With ΔSCF with r²SCAN, we obtain for hBN:C [C_B at (0,0), (1,0), (1,1) + C_N at (0,0), (1,0), (2,1), strain (0%, +1.4%)] a triplet above the ground state of 1.42 eV.